DFT results

formula	system	functional	remark	peak cross-section of the O K-edge absorption (1st of 5 peaks) [Mb]	peak cross-section of the O K-edge absorption (2nd of 5 peaks) [Mb]	peak cross-section of the O K-edge absorption (3rd of 5 peaks) [Mb]	peak cross-section of the O K-edge absorption (4th of 5 peaks) [Mb]	peak cross-section of the O K-edge absorption (5th of 5 peaks) [Mb]
amorphous InGaZnO4	O atom (neighbours Ga at 1.97 Å (which has 5 O), In at 2.07 Å (5 O), In at 2.08 Å (5 O)), defect-free, quenched sample 2, 1 eV broadening, energy scale calibrated to ZnO's measured peak	r2SCAN with half a core hole	not checked against measurements; a learned potential made the glass	0.91	0.88	0.88	0.76	0.48